Simulation summary

crystal	space group	system	functional	remark	result	measured
Sr2N2Cl	C2/c	(010) surface, film 4.1 angstroms in thickness	hybrid DFT (HSE06)	doubtful	calculated E_gap 0.39 eV	-
Nb4CoAs	P4/mcc	(101) surface, film 5.9 angstroms in thickness	hybrid DFT (HSE06)	-	density of states N(E) averaged over approximately EF ± 0.2 eV 0.552 states/eV per atom	-
V2Cl3Br3	P-62m	Mn_V, 1 in every 6 substituted	rev-vdW-DF2	-	density of states N(E) averaged over approximately EF ± 0.4 eV 0.610 states/eV per atom; spin polarization P close to the Fermi level 81.96 %; cell spin magnetic moment 12 μ_B; highest spin magnetic moment among all atomic sites 3.411 μ_B	-
Ba3ZnN2O	P4/mmm	(110) surface, film 14.4 angstroms in thickness	DFT (PBEsol)	-	ionization energy 2.43 eV	-
Al8P7As	Amm2	neutral P vacancy (site 2 of 5), 32-atom cell	hybrid DFT (HSE06)	doubtful	calculated widest DOS gap near the Fermi level EF 1.199 eV; cell spin magnetic moment 1 μ_B	-
BiSF	Pnma	Sb substituting for Bi, 1 in 8	optB86b-vdW	-	calculated widest DOS gap near the Fermi level EF 1.768 eV; calculated energy gap between occupied and unoccupied states 1.768 eV	-
HfSbS4	C2/m	-	r2SCAN+D3(BJ)	-	volume 23.2 Å³ per atom	-
AuAg5In2	Pbam	-	DFT (LDA)	-	density of states N(E) averaged over approximately EF ± 0.4 eV 0.290 states/eV per atom	-
NbPdSi	Pnma	(110) surface, film 8.1 angstroms in thickness	r2SCAN+rVV10	-	workfunction 4.17 eV	-
Pt4Ag5	I4/mmm	-	PET-OMAD-S (machine-learned potential)	-	elastic stiffness constant C44 69.13 GPa; Hill-averaged Poisson ratio 0.363; polycrystalline longitudinal sound velocity 3.911 km s⁻¹; transverse sound velocity vt of the polycrystalline aggregate 1.811 km s⁻¹; Debye temperature derived from elastic moduli 242.1 K	-
ZnIn2SiN4	Fmm2	-	hybrid DFT (HSE06)	-	calculated E_gap 2.14 eV	-
In3Se4	C2/m	(110) surface, film 11.4 angstroms in thickness	DFT (r2SCAN)	-	calculated E_gap 0.00 eV	In3Se4 (phase not stated): optical gap = 0.55 eV (approximate, self-doped n-type)